Mg$_4$ZnO$_5$ in No. 166 by SevenNet-l3i5 (machine-learned potential) => elastic stiffness coefficient c$_{44}$ 73.06 GPa
Ni$_6$AuCu$_2$Sn$_3$ in No. 164 by MACE-MPA-0 (machine-learned potential) => elastic stiffness coefficient c$_{44}$ 28.91 GPa, Hill-averaged Poisson ratio 0.416, speed of sound (longitudinal, polycrystalline) 4.285 km s⁻¹, polycrystalline shear wave velocity 1.622 km s⁻¹, Debye temperature from elastic constants 228.1 K
Sc$_3$In$_2$N$_5$ in No. 166 by PET-MAD-S 1.6+D3(BJ) (machine-learned potential) => elastic stiffness coefficient c$_{44}$ 121.2 GPa
GaAl$_2$AsSb$_2$ in No. 156 by PET-OMat-S (machine-learned potential) => elastic stiffness coefficient c$_{44}$ 28.03 GPa